Computed values

We ran r²SCAN on Mg2SbSe (space group R-3m, No. 166) and found that its dip position in the reflection spectrum is 410 nm and its reflectivity at the dip is 21 %.

When CaMgAg4Zn2 (space group R-3m) is calculated with r²SCAN, the dip position in the reflection spectrum is 440 nm and the reflectivity at the dip is 47 %.

When Ag4Ga5Zn (space group C2/m, No. 12) is calculated with r²SCAN, the dip position in the reflection spectrum is 460 nm and the reflectivity at the dip is 68 %.

When CCo2Zn (space group R-3m, No. 166) is calculated with r²SCAN, the dip position in the reflection spectrum is 410 nm and the reflectivity at the dip is 42 %.